Calculated properties

## Ta2CaO6 [#62], holes in the valence band
r2SCAN + spin-orbit coupling results
remark: The holes are so heavy that they may hop rather than move in bands, which the calculation assumes
S (300 K, doping 1e+18 cm⁻³): 756 μV K⁻¹
S (300 K, doping 1e+19 cm⁻³): 558 μV K⁻¹
S (300 K, doping 1e+20 cm⁻³): 361 μV K⁻¹
S (300 K, doping 1e+21 cm⁻³): 175 μV K⁻¹